Simulation summary

Compound  Case  Functional  Remark  Result
CO on 1 ML CH₃-capped Si(111) (one CH₃ atop each top Si)  molecular adsorption, coverage 0.87 nm⁻²  r²SCAN+rVV10  not checked against measurements  E_ads (negative for stable adsorption) -0.10 eV
Ta(NMe2)5 adsorbed on fluorinated monoclinic HfO2(001), with 7.6 bridging F per nm²  molecular adsorption, coverage 0.95 nm⁻²  HSE06-D3//r²SCAN+rVV10  not checked against measurements; one of several forms of this termination; the surface is metastable, as it has a lower form  E_ads (negative for stable adsorption) -1.42 eV
Ti(NEtMe)4 adsorbed on α-cristobalite SiO2(101) with 4.9 single silanols per nm²  molecular adsorption, coverage 0.61 nm⁻²  r²SCAN+rVV10  this method missed its lab check; at best metastable, as a reacted form is lower in r2SCAN+rVV10  E_ads (negative for stable adsorption) -1.26 eV
CH₃ on Ru(10-11)  -  rev-vdW-DF2  this method missed its lab check  adsorption energy (negative values indicate binding) -2.65 eV; energy of formation from CH₄(g) and H₂(g) -0.19 eV